{"compound": "nickeline (nickel arsenide)", "space_group": "P63/mmc, no. 194", "system": "+3% biaxial strain in the (10-10) plane", "method": "PET-OMat-S (machine-learned potential)", "lowest optical phonon at the zone centre (negative if imaginary) [cm⁻¹]": 106.2}
{"compound": "Mg3HgZnTe5", "space_group": "R3m", "method": "PET-MAD-S 1.6 (machine-learned potential)", "lowest optical phonon at the zone centre (negative if imaginary) [cm⁻¹]": 19.42}
{"compound": "MnNi2InN", "space_group": "P4/mmm", "method": "MACE-MPA-0 (machine-learned potential)", "lowest optical phonon at the zone centre (negative if imaginary) [cm⁻¹]": 88.59}
{"compound": "TaCu4Al3", "space_group": "P4/mmm, no. 123", "method": "GGA-PBEsol", "lowest optical phonon at the zone centre (negative if imaginary) [cm⁻¹]": 85.16}